Crystal; Symmetry; Theory; Remark; Result
Ir2CoGa; P4/mmm, No. 123; r2SCAN meta-GGA; "not the ground state; doubtful"; "G_VRH 91.28 GPa; polycrystalline Young's modulus (Hill) 244.0 GPa; elastic stiffness c11 406.9 GPa; elastic stiffness c12 141.7 GPa; elastic stiffness c13 203.5 GPa; elastic stiffness c33 328.2 GPa"
YRhF6; R-3, No. 148; r2SCAN meta-GGA; -; "G_VRH 19.78 GPa; polycrystalline Young's modulus (Hill) 42.99 GPa; elastic stiffness c11 35.21 GPa; elastic stiffness c12 -7.77 GPa; elastic stiffness c13 19.30 GPa"
ilmenite-type MgSnO3; -; DFT (PBEsol); -; "G_VRH 78.68 GPa; polycrystalline Young's modulus (Hill) 201.4 GPa; elastic stiffness c11 288.9 GPa; elastic stiffness c12 124.2 GPa; elastic stiffness c13 83.63 GPa; elastic stiffness c33 228.9 GPa"
Sn2PbSi5; Cmm2, No. 35; GFN1-xTB (tight binding); -; "G_VRH 20.99 GPa; polycrystalline Young's modulus (Hill) 57.18 GPa; Poisson's ratio (Hill) 0.362; polycrystalline longitudinal sound velocity 4.531 km/s; S-wave velocity of the polycrystalline material 2.105 km/s; Debye characteristic temperature from elastic data 239.4 K"
CoNiCuAl3; P3m1, No. 156; SevenNet-0 (machine-learned potential); -; "G_VRH 28.10 GPa; polycrystalline Young's modulus (Hill) 79.43 GPa; elastic stiffness c11 206.8 GPa; elastic stiffness c12 131.1 GPa; elastic stiffness c13 115.3 GPa; elastic stiffness c33 235.4 GPa"
In2Al3As4Bi; R3m, No. 160; DFT (PBEsol); -; "G_VRH 27.61 GPa; polycrystalline Young's modulus (Hill) 71.41 GPa; elastic stiffness c11 98.71 GPa; elastic stiffness c12 40.89 GPa; elastic stiffness c13 32.19 GPa; elastic stiffness c33 110.0 GPa"
Mg4PdAl; I422; EAM (force field); -; "G_VRH 8.89 GPa; polycrystalline Young's modulus (Hill) 25.40 GPa; elastic stiffness c11 62.47 GPa; elastic stiffness c12 62.16 GPa; elastic stiffness c13 47.71 GPa; elastic stiffness c33 96.47 GPa"
ZrTa3B4; Pmm2, No. 25; PET-OMat-S (machine-learned potential); -; "G_VRH 187.0 GPa; polycrystalline Young's modulus (Hill) 447.9 GPa; Poisson's ratio (Hill) 0.198; polycrystalline longitudinal sound velocity 6.470 km/s; S-wave velocity of the polycrystalline material 3.971 km/s; Debye characteristic temperature from elastic data 572.3 K"
LaIr3Ni2; P6/mmm, No. 191; PET-OMat-S (machine-learned potential); -; "G_VRH 79.41 GPa; polycrystalline Young's modulus (Hill) 209.8 GPa; elastic stiffness c11 294.2 GPa; elastic stiffness c12 157.8 GPa; elastic stiffness c13 130.0 GPa; elastic stiffness c33 332.7 GPa"
PoTeSe4; P2/m, No. 10; vdW-DF2; -; "G_VRH 10.88 GPa; polycrystalline Young's modulus (Hill) 28.31 GPa; highest Γ-point phonon frequency of the simulation cell 180.2 cm^-1; mixing enthalpy with respect to R-3m TeSe2 and R-3m PoSe2 1.410 meV/atom; Poisson's ratio (Hill) 0.300"
Ga2Al2AsP2Sb; Cmm2; GFN1-xTB (tight binding); -; "G_VRH 29.91 GPa; polycrystalline Young's modulus (Hill) 78.11 GPa; highest Γ-point phonon frequency of the simulation cell 379.4 cm^-1; mixing enthalpy with respect to Cmm2 Ga2Al2As3Sb and Cmm2 Ga2Al2P3Sb -8.431 meV/atom; Poisson's ratio (Hill) 0.306; Vickers hardness H_V from an empirical formula 4.516 GPa"
In2Ga2N3As; P3m1, No. 156; PET-MAD-S 1.6 (machine-learned potential); -; "G_VRH 46.76 GPa; polycrystalline Young's modulus (Hill) 124.2 GPa; elastic stiffness c11 185.2 GPa; elastic stiffness c12 89.45 GPa; elastic stiffness c13 78.78 GPa; elastic stiffness c33 218.9 GPa"
Ti2GeN; P63/mmc; SevenNet-l3i5 (machine-learned potential); -; "G_VRH 72.48 GPa; polycrystalline Young's modulus (Hill) 189.1 GPa; elastic stiffness c11 259.6 GPa; elastic stiffness c12 99.38 GPa; elastic stiffness c13 115.4 GPa; elastic stiffness c33 273.3 GPa"
BaSrZnAsSb; Pm, No. 6; DFT (PBEsol); -; "G_VRH 15.52 GPa; polycrystalline Young's modulus (Hill) 40.10 GPa; highest Γ-point phonon frequency of the simulation cell 258.3 cm^-1; mixing enthalpy with respect to P21/m Ba2ZnAsSb and P21/m Sr2ZnAsSb 3.511 meV/atom; Poisson's ratio (Hill) 0.292; polycrystalline longitudinal sound velocity 3.223 km/s"
VNbMo6; Amm2, No. 38; PET-OMAD-S (machine-learned potential); -; "G_VRH 82.51 GPa; polycrystalline Young's modulus (Hill) 221.7 GPa; Poisson's ratio (Hill) 0.344; polycrystalline longitudinal sound velocity 5.949 km/s; S-wave velocity of the polycrystalline material 2.904 km/s; Debye characteristic temperature from elastic data 391.5 K"
Cu2TeI5Br; P1; PET-OMat-S+D3(BJ) (machine-learned potential); -; "G_VRH 8.44 GPa; polycrystalline Young's modulus (Hill) 21.97 GPa; highest Γ-point phonon frequency of the simulation cell 198.5 cm^-1; mixing enthalpy with respect to R-3 Cu2TeBr6 and R-3 Cu2TeI6 1.691 meV/atom; Poisson's ratio (Hill) 0.301"